Computed values

a-InGaZnO4 (cooling rate 270 K/ps), O atom (bonded to 2 In and 2 Zn; 3.56 Å from the defect) at interstitial H (charge -1; as a hydroxyl; nearest metals Ga at 2.5 Å, In at 2.7 Å, Zn at 3.0 Å, In at 3.4 Å and In at 3.5 Å) | HSE06 on r²SCAN geometries (remark: such values missed their lab check; a learned potential made the glass; it may ionize in a larger cell; metals trap two of the electrons, and in HSE06 such forms are almost never as stable as charge +1) | C_Q(¹⁷O) 2.18 MHz